Li3ZnNb4O12 in P1 by r²SCAN => n(Zn 3d) per atom summed over filled states 9.9, zinc 3d band centre (filled states only, Fermi level at zero) -7.87 eV, n(Nb 4d) per atom summed over filled states 2.6, niobium 4d band centre (filled states only, Fermi level at zero) -6.85 eV, n(O 2p) per atom summed over filled states 5.0, oxygen 2p band centre (filled states only, Fermi level at zero) -5.72 eV
BaCrO7P2 in P-1, no. 2 by r2SCAN+U => density of states effective mass for electrons 15 m₀, conduction-band effective DOS at 300 K 1.5e+21 cm^-3, splitting between the lowest CB and the next like-spin CB 0.01 eV, effective mass of a hole (m*_h) 25 m₀, valence-band density-of-states effective mass 14 m₀, N_V (300 K) 1.3e+21 cm^-3